Calculated properties

PBEsol on r²SCAN+rVV10 geometries predicts that perovskite CaTiO3 with 6 Ca replaced by Ba and 6 Ti by Zr in a supercell of 8 formula units (SG P1, 1 SQS cell, unstressed, pc axes a ≤ b ≤ c) (remark: this method missed its lab check) has an optical permittivity along a of 5.12, an optical permittivity along b of 5.12 and an optical permittivity along c of 4.95.

harmonic transition-state theory on r²SCAN+rVV10//rev-vdW-DF2 gives the reaction N2H4* → NH2NH* + H* on Ru(0001) precovered with 2.9 PF3 per nm² (1.02 nm² cell) (remark: the same calculation in rev-vdW-DF2 missed its lab check on clean surfaces' barriers) a log10 of the forward rate constant in s⁻¹ (200 °C) of 4.4, a log10 of the forward rate constant in s⁻¹ (300 °C) of 6.0, a log10 of the forward rate constant in s⁻¹ (400 °C) of 7.1 and a log10 of the backward rate constant in s⁻¹ (300 °C, per site at unit coverages) of -0.3.

r²SCAN on HSE06 geometries predicts that Ag_Si in 4H-SiC (4H polytype, q = -2, S = 1/2, hexagonal Si site, near-C1 symmetry) has a net spin on all the Ag atoms of 0.19 electrons, a net spin on all the C atoms of 0.75 electrons and a net spin on all the Si atoms of 0.06 electrons.

r²SCAN+rVV10 gives the band of the Mo-O stretch of O bonded to Cu and Mo (one mode per cell) at the reacting site after the step MoO2Cl2 → MoO2Cl* + Cl* on clean Cu(110) surface (1.1 nm² per periodic cell) (remark: such values missed their lab check in r2SCAN+rVV10; the product may have lower forms) a harmonic wavenumber of 860 cm-1.

HSE06 ΔSCF on r²SCAN geometries predicts that a Ga atom (neighbours O at 1.83, 1.87 and 1.96 Å; H at 1.53 Å; nearest metal In at 3.04 Å; 1.53 Å from the defect) at an O vacancy holding two H (charge 0; as two H on metals; the missing O was bonded to 2 In and 2 Ga; nearest metals Ga at 1.8 Å, In at 2.3 Å, Ga at 2.5 Å, In at 2.6 Å and Ga at 3.5 Å) in amorphous In-Ga oxide (In:Ga = 3:1) (remark: not checked against measurements; a learned potential made the glass) has a core-level Ga 2p binding-energy shift (relative to its element's mean in the defect-free film) of -0.37 eV.

ωB97M-V/SMD//B3LYP-D4 gives Si–N bond rupture upon HF attack on the silicon nitride model compound Si(NHSiH3)F2-NHSiH3 in aqueous media (plus 3 explicit H2O, etchant conc. 1 M, proceeding associatively) (remark: this method missed its lab check) a Gibbs energy of the fourth transition state relative to the separated reactants (Si-N breaks, 25 °C) of 3.2 kJ/mol.

DD-PBE0 on HSE06 geometries gives the (Ag_Zn + N_O) complex in B4 ZnO (charge +1, spin 1/2, about Cs symmetry, nucleus: O with 1 N at 1.27 Å and 2 Zn at 2.10 Å, 1.27 Å from the atom with the most spin) (remark: this charge is never the stable one; the ground state is unsure) an isotropic ¹⁷O hyperfine coupling a of -36.4 MHz, an axial ¹⁷O hyperfine coupling b (A∥ = a + 2b) of 35.5 MHz, a quadrupole coupling eQVzz/h of ¹⁷O of -8.52 MHz and a net spin on the atom (in its Voronoi cell) of 0.367 electrons.

r²SCAN molecular dynamics gives a PKA on the S sublattice of MoS2 (2H stacking, PKA with 3 bonded Mo, 150-atom cell, 0 K, lattice from r2SCAN+rVV10, launched along [0.8 -1 0.2 -0.14] (60° from a bonded neighbour), path 1.4 Å from the S atom 2.8 Å in front, one trajectory with 13.1 eV recoil energy) a potential energy over the perfect crystal's (at 442.99 fs) of 8.43 eV.

ωB97M-V/SMD//B3LYP-D4 predicts that the second transition state in the aqueous oxidation of the Ge-Ge bond of GeH-Ge at a corner of a ten-atom cage cut from germanium and capped with H, as on a (111) face (a cluster model of germanium) by HO2⁻ (3 further explicit waters, etchant at 1 mol/L, multistep oxidation; at this point: Ge-O forms, Ge-Ge breaks, O-O breaks and H transfer) has a Ge-Ge Wiberg bond order (bond to the leaving group) of 0.54, an intrinsic atomic orbital charge on the central Ge of -0.06 e, an intrinsic atomic orbital charge on the leaving Ge of 0.49 e and a Ge-O Wiberg bond order (forming bond) of 0.20.

r²SCAN+rVV10 predicts that the reaction O(surface) + Cl2(g) → 2 Cl(surface) + 1/2 O2(g) on initially bare α-Al2O3(0001) with 2.9 × 10¹⁴ O atoms/cm² each replaced by 2 Cl (1.37 nm² slab cell) (remark: not checked against measurements; a rebuilt layer, which a real surface needn't reach) has a mean reaction energy (from zero up to this coverage) of -1.12 eV.

RPBE//rev-vdW-DF2 predicts that atomic Si on Si-precovered Rh(211) (4.5 Si/nm²) (slab cell with a surface area of 1.78 nm²) (remark: the same calculation in rev-vdW-DF2 missed its lab check on clean surfaces; the clean surface's cell may differ in width) has a change in adsorption energy from the clean surface (positive if weaker) of 0.64 eV.

PBE0-D3(BJ) on r²SCAN+rVV10 geometries predicts that the reaction S-S + H2O → S-OH + H-S of one molecule with one S-S bond in amorphous GeS2 (at one 2.05 Å bond picked for a low product, with the attacked S bonded to 2 S, and the leaving S to 1 S and 1 Ge at an angle of 98° to the bond) (remark: not checked against measurements; a learned potential made the glass) has an energy of the molecule beside the bond before it reacts (relative to the free gas and the empty glass) of -0.38 eV.

optB88-vdW//rev-vdW-DF2 predicts that the reaction Ir(EtCp)(cod)* → Ir(cod)* + (EtCp)* on Ir(211) precovered with 7.7 NH per nm² (1.82 nm² cell, cod: 1,5-cyclooctadiene) (remark: the same calculation in rev-vdW-DF2 missed its lab check on clean surfaces' barriers; the saddle has no imaginary mode on a rigid slab; any barrier to entering the layer is left out; DFT didn't follow the whole path) has an energy of the transition state relative to the gas-phase reactant of -0.20 eV.

RPBE on r²SCAN geometries gives Pd_Al in NbAl3 in I4/mmm (energetically preferred site among the inequivalent ones) (remark: not checked against measurements) a solution energy (against bulk Pd and bulk Al) of -0.24 eV.

HSE06 gives Hg_Ti in rutile TiO2 (total magnetic moment 0 μB for q = +2 and 1 μB for q = +1) (remark: one charge is never the lowest (negative U); depends on the cell's size; such energies were too low in their lab check) a vertical emission energy if radiative (electron capture at charge +2) of 1.43 eV.

PBEsol gives Co in P63/mmc (shear plane (11-22), shear direction [-1-123], remaining stresses zero) a stiffness of the softest long-wavelength acoustic wave (at 12.2% shear strain) of 18.0 GPa.